{"compound": "rhombohedral MnTi3V2P6O24", "space_group": "#146", "method": "r2SCAN+U and HSE06", "high-frequency dielectric constant": 3.50, "ionic contribution to the dielectric constant": 7.11, "RI": 1.87, "birefringence": 0.140, "reflectance in the transparent region below the gap": 0.092, "optical polarizability [Å³ per formula unit]": 48.0}
{"compound": "A15 SnMo3", "space_group": "#223", "method": "r²SCAN", "remark": "without LO-TO splitting", "maximum zone-center phonon frequency (no LO-TO splitting) [cm^-1]": 243}
{"compound": "BiSbTe3", "space_group": "R3m", "system": "electrons", "method": "HSE06 + SOC", "absolute Seebeck coefficient S(T = 300 K) at doping level N = 1e+18 cm⁻³ [μV K⁻¹]": -83, "absolute Seebeck coefficient S(T = 300 K) at doping level N = 1e+19 cm⁻³ [μV K⁻¹]": -184, "absolute Seebeck coefficient S(T = 300 K) at doping level N = 1e+20 cm⁻³ [μV K⁻¹]": -48}
{"compound": "orthorhombic AlAgLa2Te5", "space_group": "#36", "method": "r2SCAN+rVV10", "vibrational Helmholtz energy A_vib at 50 K [meV per atom]": 19, "vibrational Helmholtz energy A_vib at 100 K [meV per atom]": 11, "vibrational Helmholtz energy A_vib at 200 K [meV per atom]": -19, "vibrational Helmholtz energy A_vib at 298 K [meV per atom]": -61, "vibrational Helmholtz energy A_vib at 600 K [meV per atom]": -233, "vibrational Helmholtz energy A_vib at 1000 K [meV per atom]": -520}
{"compound": "hexagonal Cu2Pt3Ba", "space_group": "#191", "method": "r²SCAN", "a-axis resistivity at 300 K [μΩ-cm]": 20, "resistivity ρc at T = 300 K [μΩ-cm]": 16}
{"compound": "X2-Lu2SiO5", "method": "r²SCAN", "maximum phonon frequency [cm^-1]": 1057, "highest zone-center longitudinal optical phonon frequency [cm^-1]": 1054, "centroid of the phonon DOS [cm^-1]": 406, "Debye temperature from the mean phonon frequency [K]": 779, "maximum phonon gap width Δω_max [cm^-1]": 233, "ZPE [meV per atom]": 75.5}
{"compound": "YbCr4Al8", "space_group": "I4/mmm", "method": "r²SCAN", "calculated energy gap [eV]": 0.00}
{"compound": "trigonal AlGeP", "space_group": "#156", "method": "r²SCAN", "u_rms,∥c(Al, 298 K) [angstrom]": 0.084, "square root of the mean-square displacement (MSD) of Al along an axis normal to c at 298 K [angstrom]": 0.086, "u_rms,∥c(Ge, 298 K) [angstrom]": 0.081, "square root of the mean-square displacement (MSD) of Ge along an axis normal to c at 298 K [angstrom]": 0.083, "u_rms,∥c(P, 298 K) [angstrom]": 0.081, "square root of the mean-square displacement (MSD) of P along an axis normal to c at 298 K [angstrom]": 0.080}
{"compound": "monoclinic AlGaIn2Te4", "space_group": "#5", "system": "negative charge carriers (e⁻)", "method": "r2SCAN + SOC", "remark": "The undoped crystal's own electrons and holes change the coefficient by 10 μV/K or more up to 10¹⁹ per cm³ at 600 K and up to 10¹⁹ at 900 K, and the second set's often at heavier doping and lower temperature too. Those values hang on the gap, and on giving electrons and holes the same relaxation time. r2SCAN usually makes a gap too narrow. HSE06 gives these bands a gap of 0.70 eV", "peak relaxation-time-normalized power factor at 300 K [×10¹⁰ W/(m K² s)]": 38, "peak relaxation-time-normalized power factor at 600 K [×10¹⁰ W/(m K² s)]": 79, "peak relaxation-time-normalized power factor at 900 K [×10¹⁰ W/(m K² s)]": 100}
{"compound": "orthorhombic ScAsS3", "space_group": "#62", "method": "HSE06 + SOC", "thermopower of the undoped material at 900 K assuming DOS-proportional scattering [μV K⁻¹]": -821}
{"compound": "monoclinic GaScO3", "space_group": "#15", "method": "r²SCAN", "orientation-averaged linear CTE (200 K) [ppm/K]": 2.9, "orientation-averaged linear CTE (300 K) [ppm/K]": 4.4, "orientation-averaged linear CTE (400 K) [ppm/K]": 5.2, "orientation-averaged linear CTE (500 K) [ppm/K]": 5.6, "orientation-averaged linear CTE (700 K) [ppm/K]": 6.1, "orientation-averaged linear CTE (1000 K) [ppm/K]": 6.3}
{"compound": "cubic ZnCd3O4", "space_group": "#215", "method": "r²SCAN", "first moment of the normalized cadmium partial phonon density of states [cm^-1]": 119, "first moment of the normalized zinc partial phonon density of states [cm^-1]": 176, "first moment of the normalized oxygen partial phonon density of states [cm^-1]": 405}